{"formula": "bare Ru(0001) surface", "case": "reaction Ru(tmm)(CO)3 → C7H5O3Ru* + H* (by C-H scission; Ru(tmm)(CO)3 = tricarbonyl(trimethylenemethane)ruthenium) at a full inhibitor layer of phenylphosphonic acid (bound by PhPO3H2 → PC6H6O3* + ½ H2; 1.9 per nm²), supercell area of 1.57 nm²", "xc": "r²SCAN+rVV10", "remark": "the inhibitors move aside, over an unknown barrier", "reacting C-H distance at the transition state [angstrom]": 1.54, "reacting H-Ru distance at the transition state [angstrom]": 1.63, "reacting C-Ru distance at the transition state [angstrom]": 2.18}